Computed values

formula & system & functional & remark & distance between Co and its nearest neighbor S in the +5 charge state [Å] & off-center displacement of Co (charge state +5) [Å] & distance between Co and its nearest neighbor S in the 0 charge state [Å] & off-center displacement of Co (charge state 0) [Å] & distance between Co and its nearest neighbor S in the -1 charge state [Å] & off-center displacement of Co (charge state -1) [Å] \\
\hline
stibnite Sb2S3 & Co at the Sb position (Co_Sb), 4c Wyckoff site, 5 S neighbors, mean distance 2.70 Å & r2SCAN+rVV10 & this charge state isn't settled & 2.17 & 0.73 & 2.17 & 0.46 & 2.32 & 0.48 \\